Computed values

An O atom (neighbours Ga at 1.81 Å (which has 4 O), Zn at 1.98 Å (4 O), In at 2.14 Å (5 O); 3.23 Å from the defect) at an O vacancy holding one H (charge -1; as H on metal; the missing O was bonded to 2 In and 1 Ga; nearest metals Ga at 1.6 Å, In at 2.3 Å, Ga at 3.3 Å, In at 3.6 Å and In at 3.7 Å) in low-density amorphous structure of InGaZnO4 at 4.75 grams per cubic centimetre was studied in r²SCAN ΔSCF (remark: not checked against measurements; a learned potential made the glass; metals trap two of the electrons, and in HSE06 such forms are almost never as stable as charge +1; without the cell's charged background, about 0.2 eV higher per unit of positive charge), where its core-level O 1s binding-energy shift (relative to its element's mean in the defect-free film) equals -0.48 eV.
Within HSE06 ΔSCF on r²SCAN+rVV10 geometries, an O atom (bonded to Ru, and to Si of the surface) of intact adsorbed RuO4 on amorphous SiO2 after drying, with 1.4 free OH/nm² and exposed, strained Si centers (adsorption density 0.69 nm⁻²) (remark: not checked against measurements; one small patch, and a learned potential made the glass; the surface is metastable, as it has a lower form; less sure, as electrons probably drifted into a level that the hole pulls down) is found to have a core-level O 1s binding-energy shift (relative to O bonded to Ru in gaseous RuO4) of -0.72 eV.
Within PBEsol ΔSCF on r²SCAN geometries, a pair made of magnesium incorporated on the hafnium sublattice and a vacant oxygen site (Mg(Hf)–Vac(O)) in baddeleyite-type HfO2 (charge 0, on the O site with 3 Hf at 2.04 to 2.14 Å, atom: O with 2 Hf at 2.01 to 2.09 Å and 1 Mg at 2.05 Å, 2.1 Å from the defect) (remark: such values missed their lab check) is found to have a core-level O 1s binding-energy shift (relative to the same site in the perfect crystal) of -0.56 eV and a core-level O 1s binding-energy shift (relative to the mean over O's sites in the perfect crystal) of -0.80 eV.
F on O's site in alpha-Al2O3 (space group R-3c) (charge +1, atom: O with 4 Al at 1.87 to 1.96 Å, 2.6 Å from the defect) was studied in PBEsol ΔSCF on r²SCAN geometries (remark: such values missed their lab check), where its core-level O 1s binding-energy shift (relative to the perfect crystal) equals 0.60 eV.